{"compound": "Ru(0001)/a-Al2O3/Ru(0001)", "system": "Al atom (bonded to 4 O at 1.74 to 1.90 Å and 1 Ru at 3.08 Å; 2.4 Å into the amorphous Al2O3 from the electrode's outer plane) in a stack", "method": "r2SCAN ΔSCF", "remark": "atoms' shifts narrowly missed their lab check; one small model of the interface; the stack has a lower, rebuilt form; the oxide's binding energies are probably too high", "binding energy of the aluminum 2p core level from the Fermi energy, calibrated using one experimental line [eV]": 74.02}
{"compound": "amorphous HfO2 between TiN(001) electrodes with 5.2 more O per nm²", "system": "added Al atom (bonded to 2 O at 1.77 to 1.81 Å and 2 N at 1.86 to 1.90 Å; 0.9 Å outside the electrode's outer plane) at Al on Ti's site (0.9 Å outside the electrode's outer plane) in a stack", "method": "PBEsol ΔSCF on r2SCAN geometries", "remark": "atoms' shifts narrowly missed their lab check; one small model of the interface; the stack has a lower, rebuilt form; includes a wider rearrangement of the stack; atoms move off their sites; the oxide's binding energies are probably too high", "binding energy of the aluminum 2p core level from the Fermi energy, calibrated using one experimental line [eV]": 73.50}
{"compound": "amorphous Al2O3 capacitor with TaN(001) electrodes and 4.8 excess O atoms per nm²", "system": "Al atom (bonded to 4 O at 1.85 to 1.99 Å; 1.6 Å from the defect's centre; 3.1 Å into the amorphous Al2O3 from the electrode's outer plane) at an O vacancy (2.0 Å into the amorphous Al2O3 from the electrode's outer plane) in a stack", "method": "PBEsol ΔSCF on r2SCAN geometries", "remark": "atoms' shifts narrowly missed their lab check; one small model of the interface; the stack has a lower, rebuilt form; a lower structure may be missing; the oxide's binding energies are probably too high", "binding energy of the aluminum 2p core level from the Fermi energy, calibrated using one experimental line [eV]": 74.10}
{"compound": "W(110)/a-Al2O3/W(110)", "system": "Al atom (bonded to 3 O at 1.80 to 1.91 Å, 1 W at 2.65 Å and 1 Al at 2.81 Å; 2.4 Å into the amorphous Al2O3 from the electrode's outer plane) in a stack", "method": "PBEsol ΔSCF on r2SCAN geometries", "remark": "atoms' shifts narrowly missed their lab check; one small model of the interface; the stack has a lower, rebuilt form; the oxide's binding energies are probably too high", "binding energy of the aluminum 2p core level from the Fermi energy, calibrated using one experimental line [eV]": 73.71}
{"compound": "amorphous Al2O3 capacitor with TiN(001) electrodes and 5.2 excess O atoms per nm²", "system": "added Al atom (bonded to 5 O at 1.84 to 2.02 Å and 1 N at 2.04 Å; 2.0 Å into the amorphous Al2O3 from the electrode's outer plane) at Al on Ti's site (2.0 Å into the amorphous Al2O3 from the electrode's outer plane) in a stack", "method": "LAK ΔSCF on r2SCAN geometries", "remark": "atoms' shifts narrowly missed their lab check; one small model of the interface; the stack has a lower, rebuilt form; includes a wider rearrangement of the stack; atoms move off their sites; the oxide's binding energies are probably too high", "binding energy of the aluminum 2p core level from the Fermi energy, calibrated using one experimental line [eV]": 74.52}
{"compound": "monoclinic HfO2(001) between Ti3AlC(001) electrodes", "system": "mean line of the regular Al atoms inside the electrode in a stack", "method": "LAK ΔSCF on r2SCAN geometries", "remark": "one small model of the interface", "binding energy of the aluminum 2p core level from the Fermi energy, calibrated using one experimental line [eV]": 72.11}
{"compound": "Si3N4 on the polar faces of Al0.25Ga0.75N", "system": "mean line of the regular Al atoms inside the Al0.25Ga0.75N in a stack", "method": "HSE06 ΔSCF", "remark": "one small model of the interface", "Al 2p core-level energy below the Al0.25Ga0.75N valence band maximum, with one-point calibration to experiment [eV]": 71.43}
{"compound": "a-HfO2 and a-SiO2 between two TiN(001) electrodes (+1.7 O/nm²)", "system": "added Al atom (bonded to 5 O at 1.83 to 2.06 Å; 2.4 Å into the amorphous HfO2 from the electrode's outer plane) at Al on Hf's site (2.4 Å into the amorphous HfO2 from the electrode's outer plane) in a stack", "method": "r2SCAN ΔSCF", "remark": "atoms' shifts narrowly missed their lab check; one small model of the interface; includes a wider rearrangement of the stack; the oxide's binding energies are probably too high", "binding energy of the aluminum 2p core level from the Fermi energy, calibrated using one experimental line [eV]": 75.29}
{"compound": "Al2O3 on In0.5Ga0.5As(001) with cation termination", "system": "mean line of the regular Al atoms inside the amorphous Al2O3 in a stack", "method": "HSE06 ΔSCF", "remark": "one small model of the interface; the alloy is an ordered stand-in", "Al 2p core-level energy below the In0.5Ga0.5As valence band maximum, with one-point calibration to experiment [eV]": 74.05}